First-principles data

| formula | case | functional | remark | result |
|---|---|---|---|---|
| amorphous SiO₂ with 4.1×10¹⁴ OH/cm² | dicobalt hexacarbonyl tert-butylacetylene adsorbed, 1.45 nm² supercell | transition-state theory on HSE06-D3(BJ)//r2SCAN+rVV10 | not checked against measurements; one patch of a glass that a learned potential made; the slab has a lower form | Arrhenius activation energy of molecular desorption at 250 °C 1.05 eV; base-10 logarithm of the rate constant for desorption of the intact molecule in s⁻¹ at 150 °C 7.0; base-10 logarithm of the rate constant for desorption of the intact molecule in s⁻¹ at 250 °C 9.4; base-10 logarithm of the rate constant for desorption of the intact molecule in s⁻¹ at 350 °C 11.0; base-10 logarithm of the rate constant for desorption of the intact molecule in s⁻¹ at 450 °C 12.1 |
| clean (110) surface of tungsten | MoCl5 adsorbed on a full inhibitor layer of 1,3-diisopropylimidazol-2-ylidene (bound by IiPr → C9H15N2* + ½ H2; 1.3 per nm²), 1.48 nm² supercell | transition-state theory on rev-vdW-DF2//r2SCAN+rVV10 | not checked against measurements; the inhibitors move aside, over an unknown barrier; with estimated vibrations | Arrhenius activation energy of molecular desorption at 400 °C 5.60 eV; base-10 logarithm of the rate constant for desorption of the intact molecule in s⁻¹ at 250 °C -35.3; base-10 logarithm of the rate constant for desorption of the intact molecule in s⁻¹ at 400 °C -23.2; base-10 logarithm of the rate constant for desorption of the intact molecule in s⁻¹ at 550 °C -15.6 |
| a-Si₃N₄ with an areal density of 4.3 per nm² for NH₂ and 4.3 per nm² for NH | (diethylamino)trimethylsilane adsorbed, 1.16 nm² supercell | transition-state theory on optB88-vdW//r2SCAN+rVV10 | not checked against measurements; one patch of a glass that a learned potential made; the slab has a lower form | Arrhenius activation energy of molecular desorption at 250 °C 0.88 eV; base-10 logarithm of the rate constant for desorption of the intact molecule in s⁻¹ at 150 °C 7.6; base-10 logarithm of the rate constant for desorption of the intact molecule in s⁻¹ at 250 °C 9.6; base-10 logarithm of the rate constant for desorption of the intact molecule in s⁻¹ at 350 °C 11.0; base-10 logarithm of the rate constant for desorption of the intact molecule in s⁻¹ at 450 °C 11.9 |